Calculated properties

- single Cu adatom on clean InP(110): r2SCAN+rVV10 distance to the nearest P atom (at the easiest hop's saddle) 2.41 Å, height above the clean surface's outermost atom (at the easiest hop's saddle) 0.05 Å, Bader charge (at the easiest hop's saddle) 0.22 e, magnitude of its Hirshfeld spin moment (at the easiest hop's saddle) 0.08 μB
- amorphous GaZnO_x (Ga/Zn = 1/1), O atom (bonded to 3 Ga; 3.18 Å from the defect) at an O vacancy holding one H (charge +1; as H on metal; the missing O was bonded to 2 Ga and 1 Zn; nearest metals Zn at 1.9 Å, Ga at 2.1 Å, Ga at 2.2 Å, Ga at 3.2 Å and Zn at 3.2 Å): LAK on r2SCAN geometries (remark: such values missed their lab check; a learned potential made the glass) quadrupole coupling C_Q of ¹⁷O 4.94 MHz
- gaseous BMe(NH3), name: ammine(methyl)boron: binary-encounter-Bethe (BEB) theory on Hartree-Fock orbitals with an ωB97M-V threshold (remark: not checked against measurements) total electron-impact ionization cross section at 50 eV 9.16 Å², total electron-impact ionization cross section at 70 eV 9.31 Å², total electron-impact ionization cross section at 100 eV 8.79 Å², total electron-impact ionization cross section at 200 eV 6.71 Å², total electron-impact ionization cross section at 500 eV 3.84 Å², total electron-impact ionization cross section at 1000 eV 2.30 Å²
- bare Rh(111), Si atom (in SiH; bonded to H, and to 3 Rh of the surface; one of 2 alike) of reacted Si2H6 (split into H2Si2 (on Rh) and 4 × H (on Rh)), coverage 1.01 per nm²: PBEsol ΔSCF on r2SCAN+rVV10 geometries (remark: its lab check passed, but had no case like this; other products may be lower) core-level Si 2p3/2 binding energy (from the Fermi level, calibrated to one measured line) 99.41 eV
- bare TiN(100) slab, tricarbonyl(trimethylenemethane)ruthenium adsorbed on a full inhibitor layer of acetylacetone (enol) (bound by Hacac → C5H7O2* + ½ H2; 3.4 per nm²), less one molecule per cell,, surface cell area 1.78 nm², p = 10 Pa: transition-state theory on optB88-vdW//r2SCAN+rVV10 (remark: not checked against measurements; its electronic state is in doubt; with estimated vibrations) log10 of the equilibrium fractional coverage by the intact molecule, ignoring reactions (250 °C) -9.7
- amorphous InGaO_x (In/Ga = 1/1), Ga atom (bonded to 4 O at 1.84 to 1.89 Å), quenched sample no. 3, free of defects: LAK on r2SCAN geometries (remark: such values missed their lab check; a learned potential made the glass) quadrupole coupling C_Q of ⁷¹Ga 13.4 MHz
- short-circuited TiN(111)/Al0.67Sc0.33N(0001)/TiN(111) capacitor with a wurtzite film and Ti-terminated electrodes, 8 cation planes thick, ordered alloy with zigzag chains of the rarer cation, rock-salt TiN strained to fit the film, abrupt single-domain model, with 1/3 N removed for each outermost cation at its top interface, polarized toward the top interface: RPBE on r2SCAN+rVV10 geometries (remark: not checked against measurements; the electrode is strained by up to 5.6%; includes any change in the interface's reconstruction) energy change from the stoichiometric interface (relative to N2 at 0 K, uncorrected) 2.54 eV per N removed
- Cu2HfIn (space group Fm-3m), averaged over orientations, single crystal with fully diffuse surfaces: RPBE + a Boltzmann size-effect model (remark: not checked against measurements; its bulk resistivity comes from a calculation that missed its lab check) square-wire resistivity at 295 K (5 nm wide) 39.1 μΩ cm, square-wire resistivity at 295 K (10 nm wide) 26.0 μΩ cm, square-wire resistivity at 295 K (20 nm wide) 19.5 μΩ cm, square-wire resistivity at 295 K (50 nm wide) 15.8 μΩ cm
- AlMe3 adsorbed on Ru(0001), with a quarter layer of O in hcp hollows (2×2), coverage 0.99 per nm², reacted: split into AlC2H6 (on O and Ru) and CH3 (on Ru), 1 Al-C bond opened: r2SCAN+rVV10 (remark: not checked against measurements; counts from the monomer, though the vapour can be largely dimers; other products may be lower) reactive adsorption energy from the gas (negative if exothermic) -2.34 eV
- gas-phase reaction SiH3Cl → SiHCl + H2: transition-state theory on ωB97M(2)//PBE0-D3(BJ) with Lindemann falloff (remark: the same calculation in ωB97M-V missed its lab check on main-group rates) log10 of the rate constant in s⁻¹ (300 °C, in 100 Pa of N2) -12.1
- (0001)-oriented β-Si3N4 covered by OH and NH species at respective areal densities of 6.0 and 6.0 per nm², etch step (*N)2(*NH)Si(OH) + H2O(g) → (*N)2Si(OH)2···*NH2 (H2O adding across the Si-N back bond (to *NH), with a neighbouring group of the surface as the proton's relay), lateral cell size: 1.50 nm²: r2SCAN+rVV10 (remark: one edge is a state of the slab's back; the surface is metastable, as it has a lower form) highest occupied level of the slab (before the step, relative to vacuum) -6.62 eV, lowest unoccupied level of the slab (before the step, relative to vacuum) -1.99 eV
- Rh(CH2CHCH2)(CO) + NH3 → RhH(CH2CHCH2)(NH2)(CO) (gas phase, oxidative addition): ωB97M-V//ωB97X-D3(BJ) (remark: this method missed its lab check on activation energies) activation enthalpy at 298 K (from separated reactants, singlet path) 29.9 kJ/mol
- amorphous In-Ga-Zn oxide (In:Ga:Zn = 2:1:1), O atom (bonded to 2 In and 1 Ga; 3.91 Å from the defect) at an O vacancy (charge 0; the missing O was bonded to 3 In; nearest metals In at 1.7 Å, In at 1.9 Å, In at 2.3 Å, In at 3.1 Å and Ga at 3.3 Å): HSE06 on r2SCAN geometries (remark: such values missed their lab check; a learned potential made the glass) quadrupole coupling C_Q of ¹⁷O 4.17 MHz
- homogeneous gas-phase silylation step MoO2Cl2 + SiH4 → MoO2(SiH3)Cl + HCl: CCSD(T)//ωB97X-D3(BJ) (remark: not checked against measurements; its basis overbinds saddles with such heavy atoms, so the barrier is probably too low) activation enthalpy at 298 K (from separated reactants, singlet path) 161.5 kJ/mol
- CuAu-I ordered InGaAs2 (space group P-4m2), Ni migration by the interstitial mechanism, an ordered alloy, path: the lowest for long-range travel, charge 0: DFT-HSE06 (remark: a rival form or path lies close; not checked against measurements) migration volume (positive if pressure raises the barrier) -1.1 Å³, slope of the migration barrier with tensile biaxial strain in the (001) plane 13 meV/%, slope of the migration barrier with tensile strain under uniaxial stress along [100] of the tetragonal cell (minimum over orientations) 2 meV/%, slope of the migration barrier with tensile strain under uniaxial stress along [100] of the tetragonal cell (maximum over orientations) 11 meV/%
- the reaction MoCl2* + H* → MoCl* + HCl* on Si-terminated Mo3Si(110): harmonic transition-state theory on RPBE//rev-vdW-DF2 log10 of the forward rate constant in s⁻¹ (200 °C, per site at unit coverages) 6.2, log10 of the forward rate constant in s⁻¹ (300 °C, per site at unit coverages) 7.6, log10 of the forward rate constant in s⁻¹ (400 °C, per site at unit coverages) 8.6, log10 of the backward rate constant in s⁻¹ (300 °C, per site at unit coverages) 11.6
- L10 MgIn, monocrystalline with (101) top facet, current flow along [010], zero surface specularity: r2SCAN + a Boltzmann size-effect model (remark: not checked against measurements; its bulk resistivity comes from a calculation that missed its lab check) thin-film resistivity at 295 K (5 nm thick) 9.07 μΩ cm, thin-film resistivity at 295 K (10 nm thick) 7.14 μΩ cm, thin-film resistivity at 295 K (20 nm thick) 6.09 μΩ cm
- gas-phase reaction GaH2(OH) → GaH(OH) + H: r2SCAN-D4//PBE0-D3(BJ) (remark: not checked against measurements) bond dissociation enthalpy at 298 K 318.9 kJ/mol
- anatase-phase TiO2 in which 1 Mg and 2 Sb replace Ti atoms in a cell of 8 formula units, most stable of the configurations tested, unstressed, P2 space group, axes in the ideal anatase setting with a ≤ b: PBEsol on r2SCAN+rVV10 geometries (remark: not checked against measurements) mean Born effective charge of Ti along a 5.64 e, mean Born effective charge of Ti along b 5.64 e, mean Born effective charge of Ti along c 5.11 e, mean Born effective charge of Sb along a 5.75 e, mean Born effective charge of Sb along b 5.75 e, mean Born effective charge of Sb along c 4.88 e
- Al3Zr (space group I4/mmm), randomly placed interstitial O atoms, D023 structure, 2.9 per 100 lattice sites: DFT-PBEsol typical distance from O to the nearest O 4.51 Å, typical distance from O to the nearest Zr 2.18 Å, typical distance from O to the nearest Al 1.83 Å, typical distance from Zr to the nearest Zr 3.97 Å, typical distance from Zr to the nearest Al 2.82 Å, typical distance from Al to the nearest Al 2.83 Å
- silicon, carbon–antimony complex (C_Si–Sb_Si), charge 0, spin 1/2, about C3v symmetry, nucleus: C with 3 Si at 1.94 Å and 1 Sb at 2.58 Å, part of the defect and with the most spin: DFT-HSE06 principal ¹³C hyperfine value (smallest in size) 154 MHz, principal ¹³C hyperfine value (middle in size) 154 MHz, principal ¹³C hyperfine value (largest in size) 232 MHz, core-polarization part of the isotropic ¹³C hyperfine coupling -28.7 MHz
- dititanium nitride (space group P4_2/mnm, no. 136), oxygen at an interstitial site (O_i), most favorable position, O surrounded by 6 Ti and 2 N atoms: DFT-r2SCAN vibrational energy ħω of O in the fixed host (lowest of three modes) 34 meV, vibrational energy ħω of O in the fixed host (middle of three modes) 48 meV, vibrational energy ħω of O in the fixed host (highest of three modes) 78 meV
- gas-phase reaction Al(EtCp)Cl2 → Al(cyclo[C(CH2)CHCHCHCH])Cl2 + CH3: a collision-limit estimate on r2SCAN-D4//PBE0-D3(BJ) with Lindemann falloff (remark: not checked against measurements) log10 of an upper bound on the rate constant in s⁻¹ (300 °C, in 100 Pa of N2) -7.8
- bare (110) face of molybdenum, MoCl5 adsorbed on a full inhibitor layer of imidazole (bound by imidazole → C3H3N2* + ½ H2; 5.9 per nm²), 1.54 nm² periodic slab model: r2SCAN+rVV10 (remark: not checked against measurements; the adsorbed precursor is ionized, so this holds only at about one per cell) molecular adsorption energy (negative if bound) -3.98 eV